First-principles data

TaPd [P4/nmm]
functional: PBEsol
shear elastic modulus: 74 GPa
Young's modulus (Y): 200 GPa